First-principles data

crystal & space group & case & method & remark & result \\
\hline
tetragonal Co2 Ni1 Ti1 & P4/mmm & - & GAM & doubtful & near-Fermi-level density of states (DOS, window half-width ≈ 0.4 eV) 0.783 states/eV per atom; spin polarisation in the vicinity of the Fermi level -87.01 %; largest atomic spin magnetic moment 1.229 μ_B \\
Pt5Al & P-62m & - & GGA-PBEsol & - & near-Fermi-level density of states (DOS, window half-width ≈ 0.4 eV) 0.946 states/eV per atom \\
antiperovskite Co$_3$CuN & - & C$_{\mathrm{N}}$, 1 in 8 & r²SCAN & - & length of lattice vector a 3.727 angstrom; mean dopant–neighbour distance over the 6 closest atoms 1.861 angstrom; change in average atomic volume 0.179 % \\
cubic Co1 Ge1 Nb1 & F-43m & (110) face, 10.0 Å film & SevenNet-0 (machine-learned potential) & - & surface formation energy 1.56 J/m² \\